Computed values

r2SCAN run on Pt2 S1 Se2 Te1 (space group Pm), antimony atom occupying a tellurium lattice site (SbTe) (site 2 of 2), substitution level 1/4 finished: density of states within about 0.4 eV of the Fermi level = 0.206 states/eV per atom
LDA run on Co8 Fe1 Ni3 (space group P3̄1m), neutral cobalt antisite on the nickel site (CoNi) (site 2 of 2), 36-atom simulation cell finished: density of states within about 0.4 eV of the Fermi level = 1.256 states/eV per atom, spin polarisation near the Fermi level = -47.38 %, net spin moment of the cell = 52.22 μB, largest spin moment on one atom = 2.337 μB